| formula | symmetry | case | functional | remark | result |
|---|---|---|---|---|---|
| lithium bismuthate | R-3 | - | r2SCAN | - | volume 12.4 Å³ per atom |
| Hf2ZrS3Se3 | P3m1 | As_Se center (site 3 of 3), 1 of 12 replaced | PBE+D3(BJ) | doubtful | net spin moment of the cell 0.334 μB; largest spin moment on one atom 0.080 μB |
| iron dichloride | R-3m | free-standing 2D crystal, 4-layer slab | rev-vdW-DF2 | - | mean distance to the nearest neighbour 2.449 Å; height between the outermost atoms 20.52 Å; mean spacing of the layers 5.899 Å |
| GaSbSe2Te | R3m | free-standing 2D crystal, 2-layer slab | MACE-MPA-0+D3(BJ) (machine-learned potential) | - | cleavage energy 0.46 J/m² |
| MoWN2 | P3m1 | Cr substituting for W (site 1 of 2), 1 in 8 | PBEsol | doubtful | lattice constant a 2.824 Å; lattice constant c 11.35 Å; mean distance from the doped site to its 6 nearest neighbours 2.102 Å; change in volume per atom -1.325 % |
| copper monoxide | P42/mmc | (101) facet, d_slab = 5.0 Å | PBE | - | density of states within about 0.2 eV of the Fermi level 0.720 states/eV per atom |
| MoRu | P-6m2 | (11-20) facet, d_slab = 5.5 Å | PBE | - | surface energy 2.67 J/m² |
| CoAuSi2 | Pmn21 | (100) facet, d_slab = 3.5 Å | PBEsol | - | surface energy 1.39 J/m² |